{"compound": "MgO", "space_group": "Fm-3m", "system": "Li on Mg's site next to a vacancy of Mg, charge 0, spin 1/2, about C2v symmetry, nucleus: Mg with 6 O at 2.02 to 2.32 Å, 2.32 Å from the atom with the most spin, mean of 4 alike", "method": "PBEsol on HSE06 geometries", "remark": "the isotropic part lacks core polarization", "²⁵Mg Fermi contact term a_iso [MHz]": 0.64, "anisotropic ²⁵Mg hyperfine coupling constant b (A∥ = a + 2b) [MHz]": -0.16}